Simulation summary

Compound  Case  Theory  Remark  Binding energy Eb of the titanium 2p3/2 level with respect to the vacuum level of the surface without adsorbates (calibrated to one measured line) [eV]
bare anatase TiO2(101)  surface Ti atom (bonded to 5 O, and to F of the adsorbate; 0.9 Å below the adsorbate-free surface's top heavy atom) beside intact adsorbed octafluorocyclobutane, coverage 0.86 per nm²  PBEsol ΔSCF on r²SCAN+rVV10 geometries  its lab check passed, but had no case like this; its calibration, in a metal, may not carry over; less sure for a transition metal in a compound  462.90